Calculated properties

Q: What does CCSD(T)//ωB97X-D3(BJ) give for the gas-phase dissociative ionization e⁻ + SnHF → SnF⁺ + H + 2 e⁻ (remark: not checked against measurements)?
A: The thermochemical threshold E$_{th}$(0 K) is 9.80 eV.